DFT results

rock salt aluminium antimonide [Fm-3m]
functional: PBEsol
calculated bandgap energy: 0.0 eV
expt.: AlSb (zincblende, F-43m): band gap = 1.58 eV (300 K)

Ta4Cr2C3 [P3m1]
functional: HISS+SOC
V/N: 12 A^3/atom

NaCu2SbS4 [I-42m]
functional: HSE06
remark: doubtful: it includes the strain energy of another functional's geometry
formation energy from the elements: -0.5 eV/atom

La2Zn5Sn3 [P-4m2], in the La2Zn5Ga3 lattice
functional: LDA
density of electronic states g(E) within roughly 0.2 eV on either side of the Fermi level: 0.329 states/eV per atom

TiIr [P4/mmm], uniaxial [001] strain of -1.6%
functional: PBEsol
remark: doubtful
elastic strain energy: 3.512 meV atom⁻¹

Cu4Ge2SeSTe4 [Cm]
functional: r²SCAN
calculated bandgap energy: 0.0 eV

CaCuBi [Pnma]
functional: PET-OMat-S (machine-learned potential)
remark: without LO-TO splitting
ω_max(Γ): 201 cm^-1

K6Fe2O5 [Cm], +0.8% uniaxial strain along [001]
functional: HSE06
V/N: 20 A^3/atom